Computed values

At the DFT-r2SCAN level, interstitial O at the coincidence interface of tetragonal MoSi2(110) with Si-terminated 3C-SiC(111) (one solute atom per 0.71 nm², matched at 4:9 surface cells, rotated by 0.1°, SiC strained by -2% and -2.3%) (remark: this method missed its lab check; an idealized interface, with no sites tried inside the SiC) shows a Rice-Wang change in the work of separation per solute atom (negative if embrittling) (solute on the MoSi2 fracture surface) of -0.13 eV and a change in the work of separation per area (solute on the MoSi2 fracture surface) of -0.03 J/m². At the DFT-PBEsol level, Zn at the Ru/TiN coincidence phase boundary, (0001) plane of Ru against the N-terminated (111) plane of TiN (A = 1.01 nm² per solute, coincidence lattice of 16:13 surface meshes, azimuthal rotation 13.9°, TiN strained by 0.3% and 0.3%) (remark: the same calculation in r2SCAN missed its lab check; an idealized interface, with no sites tried inside the TiN) shows a Rice-Wang change in the work of separation per solute atom (negative if embrittling) (solute on the TiN fracture surface) of -0.61 eV. According to RPBE, Co at the coincidence interface of Cu(111) with Ti(0001) (one solute atom per 0.66 nm², matched at 4:3 surface cells, rotated by 30°, Ti strained by -0.6% and -0.6%) (remark: the same calculation in r2SCAN missed its lab check; an idealized interface, with no sites tried inside the Ti; the conductor would break within itself first) has a Rice-Wang change in the work of separation per solute atom (negative if embrittling) (solute on the Ti fracture surface) of -0.07 eV. At the DFT-r2SCAN level, H at the Σ11 (113)[1-10] STGB in bcc Mo (1 solute atom per 0.99 nm²) (remark: only its sign was checked against measurements) shows a Rice-Wang change in the work of separation per solute atom (negative if embrittling) (solute at its most stable site on either fracture surface) of -0.67 eV and a change in the work of separation per area (solute at its most stable site on either fracture surface) of -0.11 J/m². At the DFT-r2SCAN level, Ag on the Sc sublattice at the Σ5 (210)[001] symmetric tilt GB of Cu3Au-type Al3Sc (1 solute atom per 1.12 nm²) (remark: not checked against measurements) shows a Rice-Wang change in the work of separation per solute atom (negative if embrittling) (solute left where the cleavage finds it) of -0.03 eV, a change in the work of separation per area (solute left where the cleavage finds it) of 0.00 J/m² and a free-surface segregation energy from a substitutional site in bulk Al3Sc (negative if bound) (solute left where the cleavage finds it) of -1.09 eV. At the RPBE level, Si at the bcc W Σ5 (310)[001] symmetric tilt GB (1 solute atom per 0.79 nm²) (remark: only its sign in r2SCAN was checked against measurements) shows a Rice-Wang change in the work of separation per solute atom (negative if embrittling) (solute at its most stable site on either fracture surface) of -1.50 eV. At the DFT-PBEsol level, interfacial Ni in the Mo(110)/Si3N4(0001) coincidence interface (beta polymorph of Si3N4) (A = 1.05 nm² per solute, coincidence lattice of 15:2 surface meshes, azimuthal rotation 19.5°, Si3N4 strained by 3.6% and 1.5%) (remark: the same calculation in r2SCAN missed its lab check; an idealized interface, with no sites tried inside the Si3N4; the fracture surfaces are metastable) shows a Rice-Wang change in the work of separation per solute atom (negative if embrittling) (solute on the Mo fracture surface) of 0.84 eV. At the DFT-r2SCAN level, Ti at the coincidence interface of Ru(0001) with Ti(0001) (A = 1.01 nm² per solute, coincidence lattice of 16:13 surface meshes, azimuthal rotation 13.9°, Ti strained by 2.2% and 2.2%) (remark: this method missed its lab check; an idealized interface, with no sites tried inside the Ti; the conductor would break within itself first) shows a Rice-Wang change in the work of separation per solute atom (negative if embrittling) (solute on the Ti fracture surface) of 2.15 eV and a change in the work of separation per area (solute on the Ti fracture surface) of 0.34 J/m².